Q: What does DFT-r2SCAN give for a Zn atom (bonded to 4 O and 1 H; to 4 O without the defect; 1.73 Å from the defect) at interstitial H (charge -1; as H on metal; nearest metals Zn at 1.6 Å, Zn at 1.7 Å, Ga at 2.5 Å, Zn at 2.5 Å and Ga at 3.0 Å) in amorphous In-Ga-Zn oxide (In:Ga:Zn = 2:1:3) (remark: not checked against measurements; a learned potential made the glass; usually not the lowest form at this charge; without the cell's charged background, about 0.2 eV higher per unit of positive charge; with the core hole its sign may differ)?
A: The initial-state Zn 1s binding energy relative to the average for zinc in the defect-free film is -0.02 eV and the initial-state contribution to the Zn 1s binding energy shift, referenced to the same atom with no defect present is 0.07 eV.